Simulation summary

Compound & Case & Theory & Remark & Result \\
\hline
otherwise hydrogen-covered silicon (110) surface & reaction SiH2Cl* → SiH* + HCl(g) (elimination from an adsorbed fragment; the group's Cl leaves with one of its own H atoms) at two bonded surface atoms (Si-SiH2Cl and Si-H), lateral cell area of 1.25 nm² & r²SCAN+rVV10 & - & ΔE_ZPE of activation -0.13 eV; change in the reaction energy on including ZPE, with the products fully separated -0.12 eV \\
clean W(110) & reaction Mo(NtBu)2(NMe2)2 → Mo(NtBu)(NMe2)2* + NtBu* (Mo(NtBu)2(NMe2)2 = bis(tert-butylimido)bis(dimethylamido)molybdenum) at a full inhibitor layer of trimethoxy(propyl)silane (bound by Si(nPr)(OMe)3 → SiC5H13O2* + CH2O* + ½ H2; 2.0 per nm²), supercell area 1.48 nm², p_gas = 10 Pa & transition-state theory on rev-vdW-DF2//r²SCAN+rVV10 & not checked against measurements; from a constrained structure, not a true saddle; its electronic state is in doubt; with estimated vibrations & log10 of the forward rate constant from the adsorbed state (s⁻¹) at 250 °C -69.0 \\
breakup of the free negative ion GaH(AsH₃)⁻ into Ga(AsH₃) and H⁻ fragments & - & ωB97M-V//ωB97X-D3(BJ) & not checked against measurements & ΔE of dissociation at 0 K 2.24 eV \\
polar orthorhombic (Pca21) Hf0.5Zr0.5O2 with Y on 6.25% of the cation sites, compensating vacancies on 1.56% of the O sites and uncompensated vacancies on 1.56% of the O sites & stress-free, one quasi-random Hf15Zr15Y2O62 cell, single domain, axis 1 the long one and 3 along the polarization as counted from fluorite & r²SCAN+rVV10 & - & clamped-ion term e33^(0) 0.59 C/m²; e33, ionic part -2.17 C/m²; clamped-ion elastic stiffness C33 424 GPa \\